DFT results

formula & space group & system & theory & strain normal to the shear plane at 1.4% shear strain [%] & strain normal to the shear plane at 3.5% shear strain [%] & strain normal to the shear plane at 7% shear strain [%] & strain normal to the shear plane at 10.5% shear strain [%] & strain normal to the shear plane at 12.2% shear strain [%] & strain normal to the shear plane at 14% shear strain [%] \\
\hline
AlN & P63mc & ordered alloy with Bi on 1 of 8 N sites, wurtzite structure, neutral Al8N7Bi cell of symmetry P3m1, in shear on (10-10) along [-12-10], other stresses relaxed & r²SCAN & 0.0 & 0.1 & 0.4 & 1.0 & 1.4 & 1.8 \\